Computed values

With r2SCAN meta-GGA, we obtain for ZrOsGe in P-62m a unscreened plasma energy of free electrons of 4.04 eV, a least unscreened plasma energy over polarisations of 2.33 eV, a lowest plasmon of 20.94 eV, a sunlight absorbed by an opaque piece of 47 %, a daylight through a 10 nm film of 21 % and a width of hyperbolic range of 0.17 eV.